DFT results

potassium gadolinium iridium oxide K2GdIrO6 (space group Fm-3m) by r2SCAN → mean Bader charge (K) 0.85 e, mean Bader charge (Gd) 2.17 e, mean Bader charge (Ir) 2.49 e, mean Bader charge (O) -1.06 e
thortveitite (Sc2Si2O7) (space group C2/m) by r²SCAN shifted to the HSE06 gap → refractive index at long wavelengths 1.76, electronic permittivity 3.09, refractive index at 589 nm 1.78, birefringence at long wavelengths 0.060, birefringence at 589 nm 0.063, Abbe number 56 [lab value: refractive index = 1.756 (thortveitite, single crystal, at 589 nm, least principal value)]
La4Cu2Ag5 intermetallic (space group P2/m) by r2SCAN → states at the Fermi level per eV per atom of its element (La 5d) 1.25, states at the Fermi level per eV per atom of its element (La 4f) 0.13, states at the Fermi level per eV per atom of its element (Cu 3d) 0.080, states at the Fermi level per eV per atom of its element (Ag 4d) 0.041
nickel iridium indium boride Ni2IrInB (space group P4/mmm) by r2SCAN → electrons per atom (filled shells, Ni 3d) 8.9, band centre from the Fermi level (filled shells, Ni 3d) -2.13 eV, electrons per atom (filled shells, Ir 5d) 8.0, band centre from the Fermi level (filled shells, Ir 5d) -3.65 eV, electrons per atom (filled shells, In 5s) 1.1, band centre from the Fermi level (filled shells, In 5s) -7.06 eV
Sr3BiTe4 (space group I4/mmm) by r²SCAN+rVV10 → interband ε2 (0.5 eV) 0.43, interband ε2 (0.75 eV) 0.15, interband ε2 (1 eV) 0.10, interband ε2 (1.25 eV) 0.06, interband ε2 (1.5 eV) 0.05, interband ε2 (2 eV) 0.02
Na4Ag3Br8 (space group C2/m) by r²SCAN+rVV10 → states at the Fermi level 0.43 per eV per atom
ZnIn6Bi intermetallic (space group C2/m) by r2SCAN → absorption of a small sphere in water (400 to 700 nm) 5.1 μm²/μm³, absorption of a small sphere in water (700 to 1350 nm) 1.5 μm²/μm³
cesium yttrium gold telluride CsYAuTe3 (space group Cmcm) by r²SCAN+rVV10 → mean Bader basin volume (Cs) 38.0 Å³, mean Bader basin volume (Y) 15.9 Å³, mean Bader basin volume (Au) 26.4 Å³, mean Bader basin volume (Te) 42.7 Å³
silver mercury iodide AgHgI3 (space group C2/m) by r²SCAN+rVV10 → mean Bader charge (Ag) 0.38 e, mean Bader charge (Hg) 0.43 e, mean Bader charge (I) -0.27 e
Fe4CoLa2Sr3O15 (space group R-3m) by r²SCAN+U → log moment slope with log volume 0.21, hydrostatic bulk modulus 173 GPa
Sr3IrZn3 intermetallic (space group C2/m) by r2SCAN → elastic constant (C44) 21.3 GPa, elastic constant (C55) 17.3 GPa, elastic constant (C66) 16.7 GPa, elastic constant (C15) 0.7 GPa, elastic constant (C25) 5.0 GPa, elastic constant (C35) -2.8 GPa
In5Sn3 intermetallic (space group P4/mmm) by r2SCAN → theoretical band gap 0.0 eV
lithium manganese chloride Li3MnCl6 (space group P2_1/c) by r²SCAN+U → energy above hull 47 meV/atom, density 2.36 g/cm³
barium zinc americium oxide BaZnAm2O5 (space group I4/mcm) by r2SCAN → nearest neighbours (Zn–O) 1.95 Å, nearest neighbours (Am–O) 2.28 Å, nearest neighbours (Ba–O) 2.90 Å
ordered Sr0.5Ca0.5Pd (space group Fm-3m) by r2SCAN → states at the Fermi level per eV per atom of its element (Sr 4d) 0.38, states at the Fermi level per eV per atom of its element (Ca 3d) 0.26, states at the Fermi level per eV per atom of its element (Pd 4d) 0.15
lithium praseodymium hafnium nitride LiPrHf2N4 (space group Cmcm) by r2SCAN → mean Bader basin volume (Li) 2.4 Å³, mean Bader basin volume (Pr) 17.0 Å³, mean Bader basin volume (Hf) 10.7 Å³, mean Bader basin volume (N) 14.2 Å³